First-principles data

Task: estimate the r2SCAN meta-GGA result for Rh₂SnSb [P2₁/m].
Answer: abs. cross section per particle volume (small sphere in water, 400–700 nm) 13 μm²/μm³ and abs. cross section per particle volume (small sphere in water, 700–1350 nm) 3.3 μm²/μm³

Q: What does r2SCAN meta-GGA give for Mg₂Hf₃Pt₃ [P6₃/mcm]?
A: The abs. cross section per particle volume (small sphere in water, 400–700 nm) is 18 μm²/μm³ and the abs. cross section per particle volume (small sphere in water, 700–1350 nm) is 4.2 μm²/μm³.

Task: estimate the r2SCAN meta-GGA result for AuCu3-type YSn₃ [Pm-3m].
Answer: abs. cross section per particle volume (small sphere in water, 400–700 nm) 11 μm²/μm³ and abs. cross section per particle volume (small sphere in water, 700–1350 nm) 2.6 μm²/μm³

Q: What does r2SCAN meta-GGA give for La₄CoIr [Cmmm]?
A: The abs. cross section per particle volume (small sphere in water, 400–700 nm) is 19 μm²/μm³ and the abs. cross section per particle volume (small sphere in water, 700–1350 nm) is 4.0 μm²/μm³.

Task: estimate the r2SCAN meta-GGA result for Sr₂MgPt₄Al₃ [P-4m2].
Answer: abs. cross section per particle volume (small sphere in water, 400–700 nm) 31 μm²/μm³ and abs. cross section per particle volume (small sphere in water, 700–1350 nm) 5.2 μm²/μm³

Task: estimate the r2SCAN meta-GGA result for Mo₂Rh₅Pt₅ [C2/m].
Answer: abs. cross section per particle volume (small sphere in water, 400–700 nm) 6.5 μm²/μm³ and abs. cross section per particle volume (small sphere in water, 700–1350 nm) 1.9 μm²/μm³

Q: What does r2SCAN meta-GGA give for Sc₂Mg₂Tc [I4/mmm]?
A: The abs. cross section per particle volume (small sphere in water, 400–700 nm) is 16 μm²/μm³ and the abs. cross section per particle volume (small sphere in water, 700–1350 nm) is 5.8 μm²/μm³.

Q: What does r2SCAN+rVV10 give for SrBi [P6₃/mmc]?
A: The abs. cross section per particle volume (small sphere in water, 400–700 nm) is 24 μm²/μm³ and the abs. cross section per particle volume (small sphere in water, 700–1350 nm) is 0.66 μm²/μm³.

Q: What does r2SCAN+rVV10 give for Y₄NBr₃Cl₂ [C2/m]?
A: The abs. cross section per particle volume (small sphere in water, 400–700 nm) is 30 μm²/μm³ and the abs. cross section per particle volume (small sphere in water, 700–1350 nm) is 6.1 μm²/μm³.

Task: estimate the r2SCAN meta-GGA result for LaIr₂Zn₉ [I4₁/amd].
Answer: abs. cross section per particle volume (small sphere in water, 400–700 nm) 17 μm²/μm³ and abs. cross section per particle volume (small sphere in water, 700–1350 nm) 4.4 μm²/μm³

Q: What does r2SCAN meta-GGA give for La₅NS₄ [R-3m]?
A: The abs. cross section per particle volume (small sphere in water, 400–700 nm) is 30 μm²/μm³ and the abs. cross section per particle volume (small sphere in water, 700–1350 nm) is 21 μm²/μm³.

Task: estimate the r2SCAN meta-GGA result for CaAu₄Si [Cmcm].
Answer: abs. cross section per particle volume (small sphere in water, 400–700 nm) 25 μm²/μm³ and abs. cross section per particle volume (small sphere in water, 700–1350 nm) 3.5 μm²/μm³